Calculated properties

| compound | symmetry | case | functional | remark | result |
|---|---|---|---|---|---|
| KIrS2 | R-3m, #166 | - | MACE-MPA-0 (machine-learned potential) | - | C44 26.31 GPa; Poisson's ratio (Voigt–Reuss–Hill average) 0.271; longitudinal sound velocity v_l (polycrystalline) 4.386 km/s; speed of sound (shear waves, polycrystal) 2.457 km/s; Debye temperature from elastic constants 296.2 K |
| Lu6TeO12 | R-3, #148 | lattice fixed to that of Bi6TeO12 | SevenNet-l3i5 (machine-learned potential) | - | C44 56.85 GPa; Poisson's ratio (Voigt–Reuss–Hill average) 0.232; longitudinal sound velocity v_l (polycrystalline) 3.093 km/s; speed of sound (shear waves, polycrystal) 1.828 km/s; Debye temperature from elastic constants 240.4 K |
| Mn5Pt | Cmmm, #65 | [001]–[100] shear strain: +2.25% | DFT (PBEsol) | - | mean density of states in a window of roughly ±0.4 eV centred on E_F 1.004 states/eV per atom; strain-induced change in total energy 4.164 meV per atom; shear component of the stress tensor 5.063 GPa |
| Ti2CoVSi2 | R3m, #160 | - | DFT (PBEsol) | - | formation energy per atom -0.53 eV/atom |
| CsBrF6 | R-3m | -3% uniaxial strain along [0001] | r2SCAN meta-GGA | doubtful | hole effective mass (harmonic mean over directions) 5.984 mₑ |
| FeNi6Cu | P4/mmm, #123 | - | PET-OMat-S (machine-learned potential) | - | formation energy per atom -0.04 eV/atom |
| WPtNi6 | P4/mmm | - | PET-OMat-S (machine-learned potential) | without LO-TO splitting | highest Γ-point phonon frequency 256 cm-1 |
| Mn2CoPt2Pd3 | Amm2 | - | PBEsol+DMFT | - | largest persistent d-electron local moment in the paramagnet 3.883 μB; highest instantaneous on-site magnetic moment of the d electrons 3.993 μB |
| ScNaSnS4 | Imma, #74 | - | HSE06 hybrid DFT | - | calculated smallest direct gap 1.483 eV |
| As2STe2 | R-3m, #166 | - | rev-vdW-DF2 | - | VRH shear modulus G 24.05 GPa; Hill Young's modulus E_H 59.27 GPa; C11 104.4 GPa; C12 22.02 GPa; C13 19.78 GPa |
| tin carbide (SnC) | R3m, #160 | - | WC | doubtful: it includes the strain energy of another functional's geometry | formation energy per atom 0.79 eV/atom |
| NbRuCoAl | Pmmm, #47 | - | DFT (PBEsol) | - | compression modulus 219 GPa |